Calculated properties

The (10-11) surface of Li2ZrF6 (space group P-31m) (6.3 Å film) was studied in DFT-PBEsol, where its calculated Eg^dir equals 6.798 eV.
A (001)-oriented surface of cesium mercury gallium selenide CsHg2GaSe4 (space group No. 23) (9.1 Å thick film) was studied in DFT-r2SCAN, where its calculated Eg^dir equals 2.099 eV.
Measurements on bulk AlAs (F-43m) find a smallest direct gap of 3.1 eV (0 K, at zone centre). the zinc-blende aluminum arsenide(110) surface (16.1 Å thick film) was studied in TPSS, where its calculated Eg^dir equals 1.646 eV.
Within HISS, the Rb2TiCl4Br2(101) surface (space group No. 139) (11.7 Å thick film) is found to have a calculated Eg^dir of 3.778 eV.